HSE06 hybrid DFT predicts that tetragonal Co4Ga (I4/m) (FM ordering) has a total magnetic moment per atom of 1.32 μB/atom. HSE06 hybrid DFT gives monoclinic BiCa2MnO6 (C2/m) (uniaxially strained by -2.4% along [010]) a total magnetic moment per atom of 0.36 μB/atom.